DFT results

* Pb2AlVO6 [P4/mmm], at 4 GPa: DFT (PBE) V/N 11.4 Å^3/atom
* HfTaB2 [P4/mmm]: DFT (r2SCAN) (remark: without LO-TO splitting) ω_max(Γ) 643 1/cm
* IrRhO4 [Cmmm], 16 GPa: DFT (PBEsol) longest center-to-vertex distance in the Ir coordination polyhedron 1.946 angstrom, ΔV/V0 -5.049 %
* Na2KCl3 [Immm], [100] axis strained by +3%, remaining dimensions unchanged: DFT-LDA E_strain 2.889 meV/atom, uniaxial stress σ (positive in tension) 1.296 GPa
* Ge2SSe, sheet, -1.2% biaxial strain in its plane: DFT-LDA calculated Eg 0.77 eV
* Mn2SrAs2 [P-3m1], FM state: DFT (r2SCAN) net magnetization 1.28 Bohr magnetons per atom
* ordered TiSe0.5S0.5 [Imm2], (100) biaxial strain, ε = +1.5%: DFT (PBEsol) avg. Fermi velocity vF 2.224 10⁵ m/s
* NiCoHf3Si3 [Amm2], (001) biaxial strain, ε = -1.6%: DFT (PBE) unit cell dimension a 12.63 angstrom, lattice parameter b 3.768 angstrom, lattice parameter c 10.08 angstrom, density 10.21 g cm⁻³, average nearest-neighbour interatomic distance 2.436 angstrom, minimum distance from Hf to its nearest neighbors 2.638 angstrom
* SnSrHfTiO6 [Pmm2]: DFT (PBEsol) density 6.652 g cm⁻³, average nearest-neighbour interatomic distance 2.028 angstrom, unit cell dimension a 5.595 angstrom, lattice parameter b 5.610 angstrom, Sn-site bond length averaged over the 12 nearest neighbours 2.848 angstrom
* GeSnS4, sheet: MACE-MPA-0 (machine-learned potential) in-plane ⟨Y2D⟩ 65.83 N/m
* MgZnO2 [R3m], +2.4% biaxial strain in the (0001) plane: DFT (r2SCAN) (remark: without LO-TO splitting) ω_max(Γ) 540 1/cm
* Bi3Te2O [P-3m1]: PBE+D3(BJ) (remark: without LO-TO splitting) ω_max(Γ) 284 1/cm